{"compound": "reaction Ir(EtCp)(chd)* + O* → Ir(cyclo[CH2CHCHCHCHCH])(EtCp)* + OH* on Ir(211) precovered with 7.7 O per nm²", "system": "1.82 nm² cell, chd: 1,3-cyclohexadiene", "method": "RPBE//rev-vdW-DF2", "remark": "an adsorbate's ring lies on the surface, and has nearly left its metal", "transition-state energy relative to the separately adsorbed reactants [eV]": 0.70}
{"compound": "reaction Rh(Me-amd)(CO)2* + O* → Rh(CO)2* + CH3NC(CH3)(O)NCH3* on Rh(111) precovered with 10.2 O per nm²", "system": "1.57 nm² cell, Me-amd: N,N'-dimethylacetamidinate", "method": "optB88-vdW//rev-vdW-DF2", "remark": "the same calculation in rev-vdW-DF2 missed its lab check on clean surfaces' barriers; the barrier may be too high, as the path starts above the reactants' lowest state; DFT didn't follow the whole path", "transition-state energy relative to the separately adsorbed reactants [eV]": 4.60}
{"compound": "reaction Ru(MeCp)2* + O* → Ru(cyclo[C(CH2)CHCHCHCH])(MeCp)* + OH* on Ru(0001) precovered with 7.5 O per nm²", "system": "periodic surface cell of 1.59 square nanometres", "method": "optB88-vdW//rev-vdW-DF2", "remark": "the same calculation in rev-vdW-DF2 missed its lab check on clean surfaces' barriers", "transition-state energy relative to the separately adsorbed reactants [eV]": 1.47}
{"compound": "reaction MoHCp(CO)3* + O* → MoH(cyclo[CCHCHCHCH])(CO)3* + OH* on Mo(110) precovered with 11.4 O per nm²", "system": "periodic surface cell of 1.75 square nanometres", "method": "RPBE//rev-vdW-DF2", "remark": "a bond is so stretched that an adsorbate may be little more than its pieces; it may split as it lands; the layer rearranges into a lower form than its reference; the layer has a lower arrangement that the search missed; the barrier may be far too high, as the path may not begin at the reactant's lowest pose; the layer rearranges into a higher form than its reference, and a lower one may exist", "transition-state energy relative to the separately adsorbed reactants [eV]": 2.79}
{"compound": "reaction MoCl4* + Si* -> MoCl3* + SiCl* on silicon-terminated tetragonal MoSi2(112) precovered with 16.9 Si/nm²", "system": "periodic surface cell of 1.24 square nanometres", "method": "rev-vdW-DF2", "remark": "this method missed its lab check on clean surfaces' barriers; the surface itself rearranges; the layer rearranges into a lower form than its reference; the layer has a lower arrangement that the search missed", "transition-state energy relative to the separately adsorbed reactants [eV]": 0.61}
{"compound": "the reaction MoOCl4* + Si* → MoOCl3* + SiCl* on Si-terminated Mo3Si(110) precovered with 8.9 Si per nm²", "system": "1.35 nm² cell", "method": "r2SCAN+rVV10//rev-vdW-DF2", "remark": "the same calculation in rev-vdW-DF2 missed its lab check on clean surfaces' barriers; an adsorbed state may be short-lived; it may split as it lands; only an estimate, as no saddle converged", "transition-state energy relative to the separately adsorbed reactants [eV]": 0.21}
{"compound": "surface reaction Al(N(CH3)2)2(ads) + RuCl4(ads) → Al(N(CH3)2)2Cl(ads) + RuCl3(ads) on Al/Ru-terminated RuAl(110)", "method": "RPBE//rev-vdW-DF2", "transition-state energy relative to the separately adsorbed reactants [eV]": 0.51}
{"compound": "formation of adsorbed HN(CH3)2 from Al(N(CH3)2)* and H*, leaving Al*, on the Al-terminated Ni2Al3(10-11) facet", "method": "r2SCAN+rVV10//rev-vdW-DF2", "remark": "the same calculation in rev-vdW-DF2 missed its lab check; the saddle is only one stage's, and another may be higher; DFT didn't follow the whole path", "transition-state energy relative to the separately adsorbed reactants [eV]": 1.69}
{"compound": "Si2H6* + F* → SiH3SiH2* + HF* step on Si-terminated TaSi2(10-12) bearing a F precoverage of 15.7 atoms per nm²", "system": "periodic surface cell of 1.53 square nanometres", "method": "r2SCAN+rVV10//rev-vdW-DF2", "remark": "the same calculation in rev-vdW-DF2 missed its lab check on clean surfaces' barriers; the surface itself rearranges; the layer rearranges into a lower form than its reference; it may split as it lands; the layer rearranges into a higher form than its reference, and a lower one may exist; the layer has a lower arrangement that the search missed; the search may have missed a lower arrangement of the layer; may include a further rebuilding of the surface", "transition-state energy relative to the separately adsorbed reactants [eV]": 3.07}
{"compound": "NH3(a) + F(a) → NH2(a) + HF(a) on Mo5Si3(110) (Si-terminated)", "method": "rev-vdW-DF2", "remark": "this method missed its lab check; a lower minimum lies just before the saddle", "transition-state energy relative to the separately adsorbed reactants [eV]": 1.15}
{"compound": "reaction CuCl* + H* → Cu* + HCl* on Al/Cu-terminated θ-CuAl2(101)", "method": "r2SCAN+rVV10//rev-vdW-DF2", "remark": "the same calculation in rev-vdW-DF2 missed its lab check; the saddle is only one stage's, and another may be higher; DFT didn't follow the whole path", "transition-state energy relative to the separately adsorbed reactants [eV]": 1.81}
{"compound": "reaction ZrCpCl2* + Al(CH3)2Cl2* → Zr(CH3)CpCl2* + Al(CH3)Cl2* on Al-terminated D023-ZrAl3(110)", "method": "RPBE//rev-vdW-DF2", "transition-state energy relative to the separately adsorbed reactants [eV]": 1.80}
{"compound": "the reaction Co(acac)2* + H* → Co(acac)* + Hacac* on Si-terminated CoSi2(111) precovered with 8.1 H per nm²", "system": "1.49 nm² cell, Hacac: acetylacetone (enol), acac: acetylacetonate", "method": "rev-vdW-DF2", "remark": "this method missed its lab check on clean surfaces' barriers; the layer has a lower arrangement that the search missed; the barrier may be too high, as the path starts above the reactants' lowest state; DFT didn't follow the whole path", "transition-state energy relative to the separately adsorbed reactants [eV]": 1.20}
{"compound": "surface step TiF2* + H* → TiF* + HF* on the Si/Ti-terminated (131) surface of C54 TiSi2, indexed with a < b < c", "method": "optB88-vdW//rev-vdW-DF2", "remark": "the same calculation in rev-vdW-DF2 missed its lab check", "transition-state energy relative to the separately adsorbed reactants [eV]": 2.75}
{"compound": "AlI2* + CuI* → AlI3* + Cu* on Al/Cu-terminated η2-CuAl(001) (b < c < a setting)", "method": "optB88-vdW//rev-vdW-DF2", "remark": "the same calculation in rev-vdW-DF2 missed its lab check; a lower path, on which other bonds change too, may exist", "transition-state energy relative to the separately adsorbed reactants [eV]": 0.79}
{"compound": "reaction SiCl* + H* → HCl* + Si* on Ni/Si-terminated NiSi(010) (axes b < a < c)", "method": "rev-vdW-DF2", "remark": "this method missed its lab check; only an estimate, as no saddle converged; the top lies below the separated reactants or products", "transition-state energy relative to the separately adsorbed reactants [eV]": 1.46}
{"compound": "the reaction Si3H8* + Cl* → SiH3SiH2SiH2* + HCl* on Si-terminated IrSi(011) (axes b < a < c) precovered with 7.6 Cl per nm²", "system": "1.57 nm² cell", "method": "optB88-vdW//rev-vdW-DF2", "remark": "the same calculation in rev-vdW-DF2 missed its lab check on clean surfaces' barriers; the layer rearranges into a higher form than its reference, and a lower one may exist", "transition-state energy relative to the separately adsorbed reactants [eV]": 1.58}
{"compound": "the reaction Ti(CH3)2Cp2* + H* → Ti(CH3)Cp2* + CH4* on Si-terminated TiSi(210) (axes b < c < a)", "method": "optB88-vdW//rev-vdW-DF2", "remark": "the same calculation in rev-vdW-DF2 missed its lab check", "transition-state energy relative to the separately adsorbed reactants [eV]": 1.03}
{"compound": "reaction dmap* + CH3CH2OH* → Hdmap* + CH3CH2O* on Cu(111)", "system": "Hdmap: 1-dimethylamino-2-propanol, dmap: 1-dimethylamino-2-propoxide", "method": "rev-vdW-DF2", "remark": "this method missed its lab check", "transition-state energy relative to the separately adsorbed reactants [eV]": 0.20}
{"compound": "reaction Ni(Me-amd)2* + H* → Ni(Me-amd)* + HMe-amd* on Al/Ni-terminated NiAl(110) precovered with 11.0 H per nm²", "system": "1.64 nm² cell, HMe-amd: N,N'-dimethylacetamidine, Me-amd: N,N'-dimethylacetamidinate", "method": "RPBE//rev-vdW-DF2", "remark": "the barrier may be far too high, as the path may not begin at the reactant's lowest pose; the surface itself rearranges; the layer rearranges into a higher form than its reference, and a lower one may exist; the path's real top is probably higher; the barrier may be too low, as DFT didn't follow the whole path; a lower path may have been missed; only an estimate, as no saddle converged", "transition-state energy relative to the separately adsorbed reactants [eV]": 2.01}
{"compound": "reaction HfI4* + Si* → HfI3* + SiI* on Si-terminated HfSi(210) (axes b < c < a)", "method": "optB88-vdW//rev-vdW-DF2", "remark": "the same calculation in rev-vdW-DF2 missed its lab check", "transition-state energy relative to the separately adsorbed reactants [eV]": 0.54}
{"compound": "Pt(CH2CHCH2)2* + O* -> Pt(CH2CHCH2)(CH2CHCH)* + OH* on Pt (111)", "method": "RPBE//rev-vdW-DF2", "transition-state energy relative to the separately adsorbed reactants [eV]": 1.22}
{"compound": "the reaction ZrCl4* + SiCl3* → ZrCl3* + SiCl4* on Si-terminated ZrSi2(021) (axes c < a < b)", "method": "r2SCAN+rVV10//rev-vdW-DF2", "remark": "the same calculation in rev-vdW-DF2 missed its lab check; close to its periodic image, so may depend on the cell's size; a lower path, on which other bonds change too, may exist; further bonds break past the saddle", "transition-state energy relative to the separately adsorbed reactants [eV]": 1.61}